| crystal | symmetry | system | method | ionization potential (IP) [eV] |
|---|---|---|---|---|
| antifluorite Na2Se | Fm-3m | (110) surface, 19.3 Å film | MS2 | 4.73 |